C₁₂H₁₂CaN₂O₈ (space group #14), missing carbon atom (VC), at (0.28, 0.58, 0.06) on a 4e lattice site by r2SCAN+rVV10 with HSE06 band edges => number of unpaired electrons (q = +1) 1, number of unpaired electrons (q = 0) 0.00, number of unpaired electrons (q = -1) 1